Crystal, Symmetry, Theory, Remark, Total energy relative to the hexagonal close-packed (A3) phase [meV atom⁻¹]
Ti, Im-3m, PBE, doubtful: it includes the strain energy of another functional's geometry, 111.8
body-centered cubic Pd, -, PET-MAD-S 1.6 (machine-learned potential), -, 13.88